Q: What does r2SCAN give for O interstitial solute at the Sigma 5 (210) symmetric tilt grain boundary with tilt axis [001] in CsCl-type NiAl (most favorable interstitial site, 1 solute per 0.73 nm² of boundary) (remark: not checked against measurements)?
A: The E_segr vs interstitial solute in bulk NiAl (<0 = bound) is -2.22 eV.

Q: What does r2SCAN give for the C interstitial at the coincidence-lattice interface between NiAl(110) and Ru(0001) (solute coverage 1 atom per 0.93 nm², 8:15 coincidence cell, 30° rotation, Ru strained -0.2% and -2.2%) (remark: not checked against measurements; an idealized interface, with no sites tried inside the Ru)?
A: The energy of the solute at its most stable segregation site minus that at an interstitial site in bulk NiAl is -2.37 eV.

Q: What does PBEsol give for interstitial H at the NiAl(110)/O-terminated α-quartz SiO2(0001) interface (area per solute 1.74 nm², supercell with 15:8 surface cells, rotation angle 30°, in-plane strains in SiO2 of 2.9% and 0.8%) (remark: not checked against measurements; an idealized interface, with no sites tried inside the SiO2; the partner has distorted)?
A: The energy of the solute at its most stable segregation site minus that at an interstitial site in bulk NiAl is -1.38 eV.